Calculated properties

We ran an optimally tuned hybrid (PBE-based) on Na15CuSi16O16N16 (P1) and found that its optimally tuned short-range exact-exchange fraction is 36.8 % and its spread of the Wannier function used for tuning is 0.52 Å². We ran an optimally tuned hybrid (PBE-based) on LiAg2SbS4 (I-4) and found that its optimally tuned short-range exact-exchange fraction is 28.3 % and its spread of the Wannier function used for tuning is 1.97 Å². When PbSi31 (I-43m) is calculated with an optimally tuned hybrid (PBE-based), the optimally tuned short-range exact-exchange fraction is 20.5 % and the spread of the Wannier function used for tuning is 1.89 Å². When alpha-lithium metagallate is calculated with an optimally tuned hybrid (PBE-based), the optimally tuned short-range exact-exchange fraction is 27.3 % and the spread of the Wannier function used for tuning is 1.17 Å². We ran an optimally tuned hybrid (PBE-based) on rutile germanium(IV) oxide (P4_2/mnm) and found that its optimally tuned short-range exact-exchange fraction is 26.8 % and its spread of the Wannier function used for tuning is 0.79 Å². When KSnOF3 (Pnma) is calculated with an optimally tuned hybrid (PBE-based), the optimally tuned short-range exact-exchange fraction is 29.7 % and the spread of the Wannier function used for tuning is 0.90 Å². We ran an optimally tuned hybrid (PBE-based) on Rb12K12AgO6Cl11 (C2) and found that its optimally tuned short-range exact-exchange fraction is 25.3 % and its spread of the Wannier function used for tuning is 1.60 Å². When Li29MgZnO(CN2)15(NH2) (Cm) is calculated with an optimally tuned hybrid (PBE-based), the optimally tuned short-range exact-exchange fraction is 41.5 % and the spread of the Wannier function used for tuning is 2.76 Å². We ran an optimally tuned hybrid (PBE-based) on tetragonal thallium indium selenide (I4/mcm) and found that its optimally tuned short-range exact-exchange fraction is 26.3 % and its spread of the Wannier function used for tuning is 3.32 Å². When OsSi2P4 (P1) is calculated with an optimally tuned hybrid (PBE-based), the optimally tuned short-range exact-exchange fraction is 9.6 % and the spread of the Wannier function used for tuning is 2.48 Å². When BaBe2O3 (Cmcm) is calculated with an optimally tuned hybrid (PBE-based), the optimally tuned short-range exact-exchange fraction is 31.9 % and the spread of the Wannier function used for tuning is 1.25 Å². When LiCuSc2Se4 (Pm) is calculated with an optimally tuned hybrid (PBE-based), the optimally tuned short-range exact-exchange fraction is 33.1 % and the spread of the Wannier function used for tuning is 2.47 Å².